Computed values

crystal; case; theory; remark; result
monolayer of MoS2, then modified (S replaced by 2 O: 2.9 per nm²); recoil ejection of MoO from the surface, simulated at 0 K in a 1.40 nm² cell, one trajectory: MoO (1 Mo-S and 3 Mo-O bonds to the surface, Mo 1.53 Å below the highest atom) kicked as a whole along the outward normal with 9.188 eV; r²SCAN molecular dynamics; -; "angle of its flight from the normal (as the MoO3S comes clear) 27 degrees; kinetic energy of its lateral motion (as the MoO3S comes clear) 0.23 eV; kinetic energy of its rotation and vibration (as the MoO3S comes clear) 0.53 eV; kinetic energy of the slab (as the MoO3S comes clear) 0.88 eV; largest displacement in the slab (as the MoO3S comes clear) 0.49 Å"
hydroxylated monoclinic HfO2(-111), with 2.3 terminal OH and 2.3 bridging OH per nm², then modified (OH replaced by F: 3.1 per nm²); recoil ejection of HfF from the surface, kick along the outward normal to the group HfF as a whole with ligands that it shared with its neighbours, which has 6 Hf-O and 1 F-Hf bonds to the surface and whose Hf lies 2.01 Å below the highest atom, 1.31 nm² cell at 0 K, one trajectory after a recoil of 20.18 eV; r²SCAN molecular dynamics; may be off, as the trajectory didn't conserve energy well; "angle of its flight from the normal (as the HfFO(OH) comes clear) 55 degrees; kinetic energy of its lateral motion (as the HfFO(OH) comes clear) 1.14 eV; kinetic energy of its rotation and vibration (as the HfFO(OH) comes clear) 2.00 eV; kinetic energy of the slab (as the HfFO(OH) comes clear) 3.79 eV; largest displacement in the slab (as the HfFO(OH) comes clear) 0.88 Å"
wz-ZnO(10-10) (bare, then O exchanged for 2 Cl, 4.5/nm²); recoil ejection of ZnCl from the surface, single trajectory, E_recoil = 9.182 eV, ZnCl with its bridging ligands kicked collectively along the outward normal, 1 Zn–O + 2 Zn–Cl + 1 Cl–Zn bonds to the surface, Zn depth 1.23 Å below the top atom, cell area 1.34 nm², 0 K; r²SCAN molecular dynamics; may be off, as the trajectory didn't conserve energy well; "angle of its flight from the normal (as the Zn2Cl4 comes clear) 45 degrees; kinetic energy of its lateral motion (as the Zn2Cl4 comes clear) 0.44 eV; kinetic energy of its rotation and vibration (as the Zn2Cl4 comes clear) 3.09 eV; kinetic energy of the slab (as the Zn2Cl4 comes clear) 1.29 eV; largest displacement in the slab (as the Zn2Cl4 comes clear) 1.50 Å"